ThBr2Cl2 [C2/m, #12] by r²SCAN+rVV10 with independent particles and HSE06's gap, where absorption reaches 1 per μm (remark: by direct transitions alone, 0.10 eV above the indirect gap) → photon energy at α = 1 × 10⁴ cm⁻¹ 4.88 eV
Cd2WS4Cl2 [C222, #21] by r²SCAN+rVV10 with independent particles and HSE06's gap, where absorption reaches 1 per μm (remark: by direct transitions alone, 0.56 eV above the indirect gap) → photon energy at α = 1 × 10⁴ cm⁻¹ 2.45 eV